We ran a mean-field microkinetic model on rev-vdW-DF2 (worse than guessing on published processes) on thermal ALD of Ru on Ru(0001) from Ru(hfac)2(CO)2, then NH3 (doses: 10 Pa for 2 s then 100 Pa for 10 s, with 5 s purges, hfac: hexafluoroacetylacetonate) (remark: this model missed its lab check; the model has no sink for the precursor's carbon, so any that stays limits growth; no sign that the precursor is stable; rests on which adsorbates are assumed to crowd each other; the precursor may go on decomposing, so the real window may end far lower; the film may be impure) and found that its ALD window upper limit (scan range 50–400 °C) is 400 °C.

When thermal ALD of Mo on Mo(321) from Mo(PhEt)2, then O3, then H2 (doses: 10 Pa for 2 s then 100 Pa for 10 s then 100 Pa for 10 s, with 5 s purges, PhEt: ethylbenzene) is calculated with a mean-field microkinetic model on r²SCAN+rVV10//rev-vdW-DF2 (worse than guessing on published processes) (remark: this model missed its lab check; every site acts as a step edge in the model; the precursor already loosens a ligand as it lands; the model has no sink for the precursor's carbon, so any that stays limits growth; no sign that the precursor is stable; saturation is unsure, as dense layers rebuild the surface), the ALD window upper limit (scan range 50–400 °C) is 400 °C.

We ran a mean-field microkinetic model on RPBE//rev-vdW-DF2 (worse than guessing on published processes) on thermal ALD of Ni on an Ni(111) substrate with sequential NiCp(NO), NH3 and H2 exposures in that order (doses: 10 Pa for 2 s then 100 Pa for 10 s then 100 Pa for 10 s, with 5 s purges) (remark: this model missed its lab check; the model has no sink for the precursor's carbon, so any that stays limits growth; no sign that the precursor is stable) and found that its ALD window upper limit (scan range 50–400 °C) is 400 °C.